Crystal	Case	Method	Remark	Result
H-terminated Si(110) (one H per surface Si atom)	etch step (*Si)(*SiH)2Si(CH3) + HCl(g) → (*Si)(*SiH)SiCl(CH3) + *SiH2 (HCl breaking the Si-Si chain bond), 1.25 nm² cell	transition-state theory on HSE06-D3(BJ)//r2SCAN+rVV10 with a CCSD(T) cluster correction	r2SCAN+rVV10 missed its lab check on barriers	log10 of the rate of crossing the barrier in s⁻¹ (from the gas at 1 Torr, per free site, 25 °C) -29.6; log10 of the rate of crossing the barrier in s⁻¹ (from the gas at 1 Torr, per free site, 250 °C) -15.8; log10 of the rate of crossing the barrier in s⁻¹ (from the gas at 1 Torr, per free site, 600 °C) -8.3; log10 of the rate constant of crossing the barrier in s⁻¹ (from the adsorbed state, 25 °C) -23.0
alpha-cristobalite SiO2 (101) surface, single silanol coverage 4.9 /nm²	reaction O-SiHMe2* + O3 → O-SiMe2(OOOH)* (oxidant's insertion; following O-H* + SiH2Me2 → O-SiHMe2* + H2; the grafted Si is bonded to one O of the surface), 1.63 nm² cell	transition-state theory on RPBE//r2SCAN+rVV10	not checked against measurements; one determinant describes ozone poorly	log10 of the rate of crossing the barrier in s⁻¹ (from the gas at 1 Torr, per free site, 100 °C) 0.8; log10 of the rate of crossing the barrier in s⁻¹ (from the gas at 1 Torr, per free site, 200 °C) 1.1; log10 of the rate of crossing the barrier in s⁻¹ (from the gas at 1 Torr, per free site, 300 °C) 1.3; log10 of the rate of crossing the barrier in s⁻¹ (from the gas at 1 Torr, per free site, 400 °C) 1.5